{"formula": "VRu3", "sg": "P6_3/mmc", "xc": "WC", "remark": "doubtful: it includes the strain energy of another functional's geometry", "heat of formation [eV atom⁻¹]": -0.11}
{"formula": "Ti3S4Se2", "sg": "P3m1", "xc": "HSE06+D3(BJ)", "heat of formation [eV atom⁻¹]": -1.49}
{"formula": "calcium magnesium dioxide", "sg": "P4/nmm", "xc": "DFT-PBEsol", "heat of formation [eV atom⁻¹]": -2.70}
{"formula": "chromium silicon tritelluride", "sg": "R-3", "xc": "r2SCAN+D3(BJ)", "heat of formation [eV atom⁻¹]": -0.34}
{"formula": "Pb3Si5", "sg": "Pmm2", "xc": "r2SCAN+rVV10", "remark": "doubtful: it includes the strain energy of another functional's geometry", "heat of formation [eV atom⁻¹]": 0.33}
{"formula": "TiMoSeTe3", "sg": "P3m1", "xc": "rVV10", "heat of formation [eV atom⁻¹]": -0.41}
{"formula": "magnesium carbodiimide", "sg": "I-4m2", "xc": "DFT (LDA)", "heat of formation [eV atom⁻¹]": -0.68, "measured": "MgCN2 (R-3m): formation enthalpy -61 kcal/mol (298 K)"}
{"formula": "scandium orthovanadate", "sg": "C2/m", "xc": "WC", "remark": "doubtful: it includes the strain energy of another functional's geometry", "heat of formation [eV atom⁻¹]": -2.98}
{"formula": "EuSb2O4I", "sg": "P4/mmm", "xc": "DFT-r2SCAN", "heat of formation [eV atom⁻¹]": -1.93}
{"formula": "BaSrCa3O5", "sg": "Cm", "xc": "DFT-PBEsol", "heat of formation [eV atom⁻¹]": -2.84}
{"formula": "Mo3Pb", "sg": "Pm-3n", "xc": "DFT-PBEsol", "heat of formation [eV atom⁻¹]": 0.39}
{"formula": "sulvanite Cu3NbTe4", "xc": "r2SCAN+SOC", "heat of formation [eV atom⁻¹]": -0.35}
{"formula": "Ga4N3P", "sg": "Pm", "xc": "PBEsol+D3(BJ)", "remark": "doubtful: it includes the strain energy of another functional's geometry", "heat of formation [eV atom⁻¹]": -0.35}
{"formula": "Lu3Ag2Al", "sg": "P-3m1", "xc": "PET-OMAD-S (machine-learned potential)", "heat of formation [eV atom⁻¹]": -0.38}
{"formula": "LiAgCaPbBr6", "sg": "R3", "xc": "rSCAN", "remark": "doubtful: it includes the strain energy of another functional's geometry", "heat of formation [eV atom⁻¹]": -1.54}
{"formula": "Hf3PdAg2", "sg": "P4/mmm", "xc": "r2SCAN+D3(BJ)-ATM", "heat of formation [eV atom⁻¹]": -0.11}
{"formula": "CaGaN", "sg": "P4_2/mmc", "xc": "DFT (LDA)", "heat of formation [eV atom⁻¹]": -0.63}
{"formula": "Hf2RuAu", "sg": "Fm-3m", "xc": "SevenNet-l3i5 (machine-learned potential)", "heat of formation [eV atom⁻¹]": -0.51}
{"formula": "SrRhFeB2", "sg": "I-4m2", "xc": "SevenNet-l3i5 (machine-learned potential)", "heat of formation [eV atom⁻¹]": -0.30}
{"formula": "VAsP", "sg": "C2/m", "xc": "DFT-r2SCAN", "heat of formation [eV atom⁻¹]": -0.51}
{"formula": "NiO2F2", "sg": "P-1", "xc": "rVV10", "heat of formation [eV atom⁻¹]": -1.13}
{"formula": "Zr4TiNbN6", "sg": "P3m1", "xc": "DFT-r2SCAN", "heat of formation [eV atom⁻¹]": -1.79}
{"formula": "ZrRuC", "sg": "P-62m", "xc": "DFT-r2SCAN", "heat of formation [eV atom⁻¹]": -0.38}
{"formula": "Ti2Ru5Ir", "sg": "Amm2", "xc": "PET-MAD-S 1.6 (machine-learned potential)", "heat of formation [eV atom⁻¹]": -0.34}